Calculated properties

According to revTPSS, VWMo (P3m1, trigonal) has a density ρ of 12.45 g/cm³ and a density of states at the Fermi energy of 0.50 per eV per atom. At the r2SCAN meta-GGA level, Nb4N5 (I4/m, tetragonal) shows a bulk modulus K of 290 GPa.